{"compound": "Sr2Pt3AuGa4", "space_group": "C222", "method": "r2SCAN meta-GGA", "lattice constant a [Å]": 6.304, "lattice constant b [Å]": 6.369, "lattice constant c [Å]": 10.07}
{"compound": "KSr2InBr6", "space_group": "R3", "system": "I replacing Br (I_Br) (site 1 of 2), 1 out of 18", "method": "HSE06 hybrid DFT", "lattice constant a [Å]": 8.167, "lattice constant c [Å]": 20.89, "mean distance from the doped site to its 4 nearest neighbours [Å]": 3.376, "change in volume per atom [%]": 1.191}
{"compound": "SnSiGe2", "space_group": "Pmc21", "system": "Nb substituting for Sn (site 2 of 2), 1 in 8", "method": "r2SCAN meta-GGA", "lattice constant a [Å]": 4.076, "lattice constant b [Å]": 8.287, "lattice constant c [Å]": 11.67, "mean distance from the doped site to its 4 nearest neighbours [Å]": 2.529, "change in volume per atom [%]": -0.712}
{"compound": "NaTaN2", "space_group": "I-42d", "method": "HSE06 hybrid DFT", "lattice constant a [Å]": 5.343, "lattice constant c [Å]": 8.790, "density [g/cm³]": 6.139, "mean distance to the nearest neighbour [Å]": 2.075, "shortest distance between two atoms [Å]": 1.933}
{"compound": "TiZrCN", "space_group": "R3m", "method": "r2SCAN meta-GGA", "lattice constant a [Å]": 3.169, "lattice constant c [Å]": 15.51}
{"compound": "Ba2MgAs2", "space_group": "Cmc21", "system": "Sr replacing Ba (Sr_Ba) (7-fold site), 1 out of 12", "method": "r2SCAN meta-GGA", "lattice constant a [Å]": 4.589, "lattice constant b [Å]": 17.42, "lattice constant c [Å]": 8.115, "mean distance from the doped site to its 7 nearest neighbours [Å]": 3.281, "change in volume per atom [%]": -1.014}
{"compound": "Ru5Sn7", "space_group": "I4mm", "system": "Bi replacing Sn (Bi_Sn) (site 3 of 3), 14.3% Bi-doped", "method": "r2SCAN meta-GGA", "lattice constant a [Å]": 8.624, "lattice constant c [Å]": 6.419, "mean distance from the doped site to its 5 nearest neighbours [Å]": 2.761, "change in volume per atom [%]": 1.652}
{"compound": "UPd2Ga", "space_group": "Pnma", "system": "Nb substituting for U, 25% Nb", "method": "DFT (PBEsol)", "lattice constant a [Å]": 7.637, "lattice constant b [Å]": 6.748, "lattice constant c [Å]": 5.378, "mean distance from the doped site to its 15 nearest neighbours [Å]": 3.142, "change in volume per atom [%]": -3.193}
{"compound": "Ba6Pd2Zn", "space_group": "P-31m", "method": "r2SCAN meta-GGA", "lattice constant a [Å]": 8.038, "lattice constant c [Å]": 7.652, "density [g/cm³]": 4.274, "mean distance to the nearest neighbour [Å]": 3.210, "shortest distance between two atoms [Å]": 3.181}
{"compound": "TiAl2", "space_group": "C2/m", "method": "r2SCAN meta-GGA", "lattice constant a [Å]": 12.07, "lattice constant b [Å]": 3.914, "lattice constant c [Å]": 3.990}
{"compound": "Ga3Al2N2P3", "space_group": "I-4m2", "method": "r2SCAN meta-GGA", "lattice constant a [Å]": 3.587, "lattice constant c [Å]": 24.94}
{"compound": "HfMnIr2Co2Al2", "space_group": "P-4m2", "method": "DFT (PBEsol)", "lattice constant a [Å]": 4.199, "lattice constant c [Å]": 6.104}